Computed values

Task: estimate the ωB97M-V/SMD//B3LYP-D4 result for TS2 of Si–Ge bond oxidation by H$_2$SO$_5$(aq), SiH(OH)$_2$–GeH$_3$ model cluster of SiGe (3 further explicit waters, etchant at 1 mol/L, its parts already together, multistep oxidation; at this point: H transfer).
Answer: WBI of the Si–Ge bond to the leaving group 0.90, q$_{IAO}$(central Si) 1.23 e and intrinsic atomic orbital (IAO) charge of the departing germanium 0.18 e